{"formula": "rhombohedral Zn₃Al", "sg": "R3̄m, No. 166", "xc": "r2SCAN", "energy of formation [eV per atom]": 0.03}
{"formula": "ScTa2CN2", "sg": "R-3m", "xc": "r2SCAN", "energy of formation [eV per atom]": -1.41}